monoclinic Ag$_{2}$CO$_{3}$, [001] axis strained uniaxially by +2% by DFT-PBEsol (remark: doubtful: it relaxed to a cell whose proportions differ from the given one's by over 8%) -> harmonic mean of the directional hole effective masses 1.065 m_e, strain energy 0.428 meV/atom, uniaxial stress (tension positive) 0.672 GPa
C$_{22}$H$_{18}$N$_{4}$O$_{6}$S$_{2}$ (space group P2$_{1}$/c, no. 14), [100] axis strained uniaxially by +1.5% by DFT (LDA) (remark: doubtful) -> conduction-band effective mass 4.77 m_e
Au3Cd2AsO6 (space group C2/m), on the lattice of Ag3Cd2AsO6 by DFT (LDA) -> theoretical VBM–CBM gap 0.00 eV
Al$_{7}$P$_{2}$As$_{3}$Bi$_{2}$ (space group R3m, no. 160) by DFT (r2SCAN) -> atomic volume 24.5 Å^3/atom
HfPt$_{2}$S$_{3}$Se$_{3}$ (space group P3m1, no. 156) by SCAN+rVV10 -> conduction-band effective mass 0.40 m_e
TeAsBr (space group P3m1, no. 156) by rev-vdW-DF2 (remark: without LO-TO splitting) -> highest optical phonon frequency at Γ 227 cm-1
ZnZrPd$_{2}$ (space group P6$_{3}$/mmc, no. 194) by DFT (LDA) -> theoretical VBM–CBM gap 0.00 eV
C$_{8}$H$_{7}$NO$_{2}$ (space group P2$_{1}$, no. 4) by r2SCAN+D3(BJ) (remark: doubtful) -> harmonic mean of the directional hole effective masses 2.240 m_e
MgPb$_{3}$S$_{3}$Se (space group Pmmm, no. 47) by DFT-PBEsol -> theoretical VBM–CBM gap 0.00 eV
V$_{2}$Pd$_{3}$ (space group I4/mmm, no. 139), [110] axis strained uniaxially by -1.5% by OFR2 -> mean density of states in a window of roughly ±0.2 eV centred on E$_{F}$ 1.005 states/eV per atom
GaAs3Sb4Se4Te8 (space group Pm) by HSE06+D3(BJ) (remark: doubtful: so small a gap may close between the k-points) -> theoretical VBM–CBM gap 0.03 eV
Co$_{2}$NiRuAl$_{4}$ (space group Pmm2, no. 25) by DFT (r2SCAN) -> wavenumber of the lowest-lying optical phonon at the Brillouin zone centre (negative if imaginary) 141.0 cm-1
MgSc$_{2}$ZrO (space group P4/mmm, no. 123) by DFT-PBEsol -> theoretical VBM–CBM gap 0.00 eV
TiGeO$_{4}$ (space group I$\bar{4}$, no. 82), in the SiGeO$_{4}$ lattice by DFT (r2SCAN) -> theoretical lowest direct band-gap energy E$_{dir}$ 4.823 eV
trigonal ordered ReSe₁.₂₅Te₀.₇₅ (space group P3m1) by rev-vdW-DF2 (remark: doubtful: it relaxed to a cell whose proportions differ from the given one's by over 8%) -> theoretical VBM–CBM gap 0.00 eV
CrCo$_{7}$ (space group P4/mmm, no. 123), under biaxial strain of +1.5% in the (001) plane by MACE-MPA-0 (machine-learned potential) -> strain energy 3.905 meV/atom, average in-plane stress (σ$_{xx}$ + σ$_{yy}$)/2 (tensile > 0) 3.639 GPa